Crystal	Case	Theory	Remark	Result
bare TiSi₂ (001) substrate (C54 phase)	surface Ti atom (bonded to H and 8 Si; level with the adsorbate-free surface's top heavy atom) beside intact adsorbed AlEt3, 0.64 nm⁻² coverage	r2SCAN ΔSCF on r2SCAN+rVV10 geometries	its lab check passed, but had no case like this; the thin slab distorts; the surface is metastable, as it has a lower form	core-level Ti 2p3/2 binding-energy shift (relative to the substrate's own line) 0.49 eV; initial-state part of the Ti 2p3/2 shift (relative to the substrate's own line) 0.87 eV; final-state (screening) part of the Ti 2p3/2 shift (relative to the substrate's own line) -0.38 eV
bare TiN(100) surface	surface Ti atom (bonded to 5 N, and to O of the adsorbate; 0.1 Å below the adsorbate-free surface's top heavy atom; one of 3 alike) beside intact adsorbed tricarbonyl(1,3-cyclohexadiene)ruthenium, 0.86 nm⁻² coverage	r2SCAN ΔSCF on r2SCAN+rVV10 geometries	its lab check passed, but had no case like this	core-level Ti 2p3/2 binding-energy shift (relative to the substrate's own line) 0.18 eV; initial-state part of the Ti 2p3/2 shift (relative to the substrate's own line) 0.27 eV; final-state (screening) part of the Ti 2p3/2 shift (relative to the substrate's own line) -0.09 eV
hydroxylated anatase TiO₂ (001) facet with 4.7 singly coordinated OH groups per nm²	surface Ti atom (bonded to 5 O, and to N of the adsorbate; 1.4 Å below the adsorbate-free surface's top heavy atom) beside reacted Hf(NMe2)4 (turned into C8H25HfN4 (with H from the slab, on O and Ti)), 0.78 nm⁻² coverage	r2SCAN ΔSCF on r2SCAN+rVV10 geometries	its lab check passed, but had no case like this; the real surface's full reconstruction is left out; other products may be lower; less sure, as electrons probably drifted into a level that the hole pulls down; less sure for a transition metal in a compound	core-level Ti 2p3/2 binding-energy shift (relative to the substrate's own line) -0.47 eV; final-state (screening) part of the Ti 2p3/2 shift (relative to the substrate's own line) -0.21 eV
bare RuAl(110) surface	Ti atom (in I3Ti; bonded to 3 I, and to 2 Ru and 2 Al of the surface) of reacted TiI4 (split into I3Ti (on Al and Ru) and I (on Al and Ru)), 1.00 nm⁻² coverage	PBEsol ΔSCF on r2SCAN+rVV10 geometries	not checked against measurements; other products may be lower; less sure for a transition metal in a compound	core-level Ti 2p3/2 binding-energy shift (relative to Ti bonded to 4 I in gaseous titanium tetraiodide, after adding the adsorbate-free surface's work function) -3.53 eV
gaseous bis(cyclopentadienyl)dimethyltitanium (TiCp2Me2)	Ti atom (bonded to 12 C), molecule in vacuo	RPBE ΔSCF on r2SCAN+rVV10 geometries	less sure for a transition metal in a compound	core-level Ti 2p3/2 binding-energy shift (relative to Ti bonded to 4 Cl in gaseous TiCl4) -3.65 eV
amorphous HfO2 with 6.7 OH per nm²	Ti atom (bonded to 4 Cl, and to O of the surface) of intact adsorbed TiCl4, coverage 0.84 per nm²	r2SCAN ΔSCF on r2SCAN+rVV10 geometries	not checked against measurements; one small patch, and a learned potential made the glass; a bond of the surface opens; less sure for a transition metal in a compound	core-level Ti 2p3/2 binding-energy shift (relative to Ti bonded to 4 Cl in gaseous TiCl4) -2.92 eV; initial-state part of the Ti 2p3/2 shift (relative to Ti bonded to 4 Cl in gaseous TiCl4) -1.81 eV; final-state (screening) part of the Ti 2p3/2 shift (relative to Ti bonded to 4 Cl in gaseous TiCl4) -1.11 eV
bare NiSi(010), in the setting Pnma, whose b is the shortest axis	Ti atom (bonded to 4 Cl, and to Si of the surface) of intact adsorbed TiCl4, coverage 0.89 per nm²	r2SCAN ΔSCF on r2SCAN+rVV10 geometries	not checked against measurements; the thin slab distorts; the surface is metastable, as it has a lower form; may be in another magnetic state; at best metastable, as a reacted form is lower; less sure for a transition metal in a compound	core-level Ti 2p3/2 binding-energy shift (relative to Ti bonded to 4 Cl in gaseous TiCl4, after adding the adsorbate-free surface's work function) -6.56 eV; initial-state part of the Ti 2p3/2 shift (relative to Ti bonded to 4 Cl in gaseous TiCl4, after adding the adsorbate-free surface's work function) -1.07 eV; final-state (screening) part of the Ti 2p3/2 shift (relative to Ti bonded to 4 Cl in gaseous TiCl4, after adding the adsorbate-free surface's work function) -5.49 eV
a-InGaZnO₄ with OH coverage of 6.9 nm⁻²	Ti atom (in Cl3Ti; bonded to 3 Cl, and to 2 O of the surface) of the adsorbed product of the step O-H* + TiCl4 → O-TiCl3* + HCl, 0.86 nm⁻² coverage	HSE06 ΔSCF on r2SCAN+rVV10 geometries	not checked against measurements; one small patch, and a learned potential made the glass; the surface is metastable, as it has a lower form; the product may have lower forms; less sure, as electrons probably drifted into a level that the hole pulls down; less sure for a transition metal in a compound	core-level Ti 2p3/2 binding-energy shift (relative to Ti bonded to 4 Cl in gaseous TiCl4) -2.08 eV
gaseous tetrakis(dimethylamido)titanium (Ti(NMe2)4)	Ti atom (bonded to 4 N), isolated molecule	HSE06 ΔSCF on r2SCAN+rVV10 geometries	less sure for a transition metal in a compound	core-level Ti 2p3/2 binding-energy shift (relative to Ti bonded to 4 Cl in gaseous TiCl4) -4.39 eV
bare Cu(111)	Ti atom (in C6H18N3Ti; bonded to 3 N, and to 3 Cu of the surface) of the adsorbed product of the step Ti(NMe2)4 → Ti(NMe2)3* + NMe2*, coverage 1.14 per nm²	RPBE ΔSCF on r2SCAN+rVV10 geometries	not checked against measurements; the product may have lower forms; less sure for a transition metal in a compound	core-level Ti 2p3/2 binding-energy shift (relative to Ti bonded to 4 N in gaseous Ti(NMe2)4, after adding the adsorbate-free surface's work function) -0.60 eV